compound; space group; theory; computed bandgap energy [eV]
MnV3S8; P63mc; DFT-HSE06; 0.2